DFT results

amorphous SiO2 with 4.1 OH/nm², reaction [C2H3O2]* + Ru(EtCp)2 → EtCp* + [C2H3O2]Ru(EtCp) (Ru(EtCp)2 = bis(ethylcyclopentadienyl)ruthenium) at a full inhibitor layer of acetic acid (bound by AcOH + OH* → C2H3O2* + H2O; 3.4 per nm²), in-plane cell area 1.45 nm², pressure of the gas 10 Pa by transition-state theory on rev-vdW-DF2//r²SCAN+rVV10 (remark: not checked against measurements; from a constrained structure, not a true saddle; one patch of a glass that a learned potential made; the slab has a lower form; with estimated vibrations) → common logarithm of the net per-site reaction rate in s⁻¹ at 150 °C, competition from other reactions ignored -31.4, common logarithm of the net per-site reaction rate in s⁻¹ at 250 °C, competition from other reactions ignored -26.0, common logarithm of the net per-site reaction rate in s⁻¹ at 350 °C, competition from other reactions ignored -22.3